r2SCAN molecular dynamics run on trisilicon tetranitride (Si3N4), N knock-on, β-Si3N4, PKA off the threefold axes and bonded to 3 Si, 182-atom supercell, 0 K, recoil direction [-0.5 1 -0.5 -0.02], 62° from the direction to a bonded neighbor, impact parameter 0.0 Å with the N atom 4.8 Å ahead, single trajectory, PKA energy 29.7 eV finished: excess potential energy over the defect-free crystal at t = 293.65 fs = 15.81 eV
r2SCAN molecular dynamics run on carborundum (SiC) (P63mc, No. 186), Si knock-on, 4H polytype, PKA on one of the inequivalent sites with 4 C nearest neighbors, 192-atom supercell at 0 K, recoil along [0.71 0.07 -0.78 1], 22° from the direction to a bonded neighbor, impact parameter 0.7 Å with the C atom 1.8 Å ahead, single trajectory at a PKA energy of 67.5 eV finished: excess potential energy over the defect-free crystal at t = 36.79 fs = 45.11 eV, excess potential energy over the defect-free crystal at t = 55.82 fs = 49.93 eV, excess potential energy over the defect-free crystal at t = 82.1 fs = 46.60 eV, excess potential energy over the defect-free crystal at t = 123.38 fs = 44.61 eV, excess potential energy over the defect-free crystal at t = 183.56 fs = 42.65 eV, excess potential energy over the defect-free crystal at t = 277.49 fs = 38.77 eV
HSE06 on r2SCAN geometries run on silicon(IV) oxide (SiO2), O knock-on, alpha-quartz phase, 2 bonds to silicon, simulation cell of 180 atoms at 0 K, initial velocity roughly 3° from straight away from a bond partner, 43° from head-on to a bonded neighbour and 109° from c, Si atom 1.2 Å forward along the launch line and 1.1 Å off it, one run with recoil energy 18.8 eV (remark: not checked against measurements) finished: trajectory maximum of E_pot − E_pot(perfect crystal) = 16.29 eV
r2SCAN molecular dynamics run on Al2O3, recoiling O atom, corundum structure, bonded to 4 Al, 190-atom cell at 0 K, kicked along [-0.57 1 -0.43 -0.25], 48° from pointing at a bonded neighbour, on a line that passes 1.1 Å from the O atom 4.5 Å ahead, one trajectory after a recoil of 32.6 eV finished: excess potential energy over the defect-free crystal at t = 2.84 fs = 2.98 eV, excess potential energy over the defect-free crystal at t = 3.99 fs = 5.52 eV, excess potential energy over the defect-free crystal at t = 5.77 fs = 10.04 eV, excess potential energy over the defect-free crystal at t = 8.39 fs = 15.07 eV, excess potential energy over the defect-free crystal at t = 12.33 fs = 15.70 eV, excess potential energy over the defect-free crystal at t = 19.06 fs = 16.95 eV
DFT-r2SCAN run on MgO (Fm-3m), recoiling O atom, bonded to 6 Mg, 184-atom cell at 0 K, kicked along [-0.73 -0.14 -1], 37° from pointing at a bonded neighbour, on a line that passes 0.6 Å from the O atom 2.9 Å ahead, one trajectory after a recoil of 27.1 eV (remark: not checked against measurements) finished: trajectory maximum of E_pot − E_pot(perfect crystal) = 21.04 eV
PBEsol on r2SCAN geometries run on aluminium nitride (AlN) (P63mc, No. 186), N knock-on, wurtzite-type, 192-atom supercell at 0 K, one trajectory, recoil atom 4-fold coordinated by Al, launched with 61.6 eV along [0.19 0.81 -1 0.17], 14° from head-on with a bonding partner, Al atom 1.8 Å along the launch line and 0.4 Å off it (remark: not checked against measurements) finished: trajectory maximum of E_pot − E_pot(perfect crystal) = 41.78 eV
RPBE on r2SCAN geometries run on ordered Si0.5Ge0.5 (F-43m, No. 216), Si knock-on, one 11.9 eV recoil event along [-1 1 0.2] in a 144-atom cell at 0 K, 4-fold coordinated by Ge, launched 43° from the vector to a bonded neighbour, initial line of flight passing 0.5 Å from the Si atom 3.9 Å ahead (remark: not checked against measurements) finished: trajectory maximum of E_pot − E_pot(perfect crystal) = 8.94 eV
HSE06 on r2SCAN geometries run on elemental silicon (Si) (Fd-3m, No. 227), Si knock-on, struck atom bonded to 4 Si, 14.3 eV transferred, single event, 144 atoms per cell, 0 K, initial momentum along [1 0.47 0.85], 16° off the direction to a bonded atom, Si lying 2.3 Å downrange at a lateral offset of 0.7 Å (remark: not checked against measurements) finished: trajectory maximum of E_pot − E_pot(perfect crystal) = 12.68 eV